V3AcSm2O12 (space group No. 141), temperature: 1200
functional: PET-OMat corrected by r2SCAN
difference between the highest and lowest linear thermal expansion coefficients along the crystallographic axes over 300–1200 K, from molecular dynamics with a DFT-corrected machine-learning potential: 7.1 10⁻⁶/K
absolute value of the average linear CTE (300–1200 K): 6.1 10⁻⁶/K

M′-type TaSmO4, temperature: 1200
functional: PET-OMat corrected by r2SCAN
difference between the highest and lowest linear thermal expansion coefficients along the crystallographic axes over 300–1200 K, from molecular dynamics with a DFT-corrected machine-learning potential: 9.7 10⁻⁶/K
absolute value of the average linear CTE (300–1200 K): 9.8 10⁻⁶/K